When a Mg_B center in c-boron nitride (charge state +1, S = 1, approximately C_3v symmetry) is calculated with PBEsol on HSE06 geometries (remark: such values missed their lab check; probably depends on the cell's size; not corrected for spin contamination), the ZFS parameter D (spin-spin only) is 1037 MHz and the spin-spin ZFS parameter abs(ESS) is 0.00 MHz. We ran HSE06 on r²SCAN+rVV10 geometries on Be/Si co-doped rocksalt AlN with 16.7% Be and 16.7% Si on the cation sites (fully relaxed, single Al32Be8Si8N48 SQS) (remark: this method missed its lab check) and found that its calculated E_gap (counting any defect levels) is 5.29 eV. When the bond scission of adsorbed CHCCHO that gives CHCCH* and O* on rhodium (100) is calculated with harmonic transition-state theory on r²SCAN+rVV10//rev-vdW-DF2 (remark: the same calculation in rev-vdW-DF2 missed its lab check on barriers), the 200 °C forward rate constant, log10(k/s⁻¹) is 0.3, the 300 °C forward rate constant, log10(k/s⁻¹) is 2.6, the 400 °C forward rate constant, log10(k/s⁻¹) is 4.2, the log10 of the reverse rate coefficient in s⁻¹ per surface site at 300 °C, for unit coverages of the reacting species is 2.4 and the log10 of the reactive sticking coefficient at 300 °C is 0.0. When a supported Fe_5 cluster on 1L PtSe2 (1T polytype) (adsorption only, no surface reaction) is calculated with rev-vdW-DF2 (remark: the same calculation in r2SCAN+rVV10 missed its lab check; rests on an intact structure that is metastable against reacting with the surface; the flat form isn't level), the E_upright/heaped − E_flat is -0.28 eV.